Computed values

DFT (PBEsol) run on perovskite MgKF₃ (space group Pm3̄m, no. 221), neutral K vacancy defect, 35-atom cell finished: net spin magnetisation per cell = 1 μB, maximum site-projected spin moment = 0.054 μB
DFT (PBE) run on AlGaIn₃P₅ (space group R3m, no. 160), In-site Pb (site 3 of 3), 11.1% Pb (remark: doubtful) finished: net spin magnetisation per cell = 0.001 μB, maximum site-projected spin moment = 0.000 μB
DFT (r2SCAN) run on ordered Sn₀.₅Si₀.₅O₂ (space group P2₁, no. 4), Sn-site Ga, 1 in 4 finished: net spin magnetisation per cell = 0.999 μB, maximum site-projected spin moment = 0.468 μB
DFT (PBE) run on AlGaO₃ (space group Cm, no. 8), O-site N (next to 3 Ga), 16.7% N finished: net spin magnetisation per cell = 1 μB, maximum site-projected spin moment = 0.291 μB
DFT (LDA) run on WO3 (space group Pm-3m), neutral H interstitial, 32-atom cell finished: net spin magnetisation per cell = 0.918 μB, maximum site-projected spin moment = 0.218 μB
DFT (PBEsol) run on MgIn2S4 (space group I41/amd), Na substituting for Mg, 1 in 4 (remark: doubtful: the moment doesn't fit the electron count, so bands are partly filled on this k-mesh) finished: net spin magnetisation per cell = 0.720 μB, maximum site-projected spin moment = 0.084 μB
DFT (PBE) run on PtK₂F₆ (space group P3̄m1, no. 164), F-site O, 8.33% O finished: net spin magnetisation per cell = 1 μB, maximum site-projected spin moment = 0.692 μB
DFT (PBE) run on ordered Cs₀.₇₅Rb₀.₂₅Cl (space group Cmmm, no. 65), neutral interstitial Cl, 32-atom cell finished: net spin magnetisation per cell = 1 μB, maximum site-projected spin moment = 0.230 μB
DFT (r2SCAN) run on Ag₂NaLiO₂ (space group C2/c, no. 15), Li-site Co, 1 in 4 (remark: doubtful: the moment doesn't fit the electron count, so bands are partly filled on this k-mesh) finished: net spin magnetisation per cell = 2.969 μB, maximum site-projected spin moment = 2.373 μB
rev-vdW-DF2 run on W3MoSSe7 (space group P3m1), neutral Se-on-W antisite (site 1 of 3), 36-atom cell (remark: doubtful) finished: net spin magnetisation per cell = 0.106 μB, maximum site-projected spin moment = 0.030 μB
HSEsol run on VWS₄, neutral vanadium vacancy defect in a sheet, 36-atom cell finished: net spin magnetisation per cell = 5 μB, maximum site-projected spin moment = 0.751 μB
WC run on ordered AlP₀.₆As₀.₄ (space group Cm, no. 8), neutral As vacancy defect (site 2 of 2), 30-atom cell (remark: doubtful) finished: net spin magnetisation per cell = 0.303 μB, maximum site-projected spin moment = 0.069 μB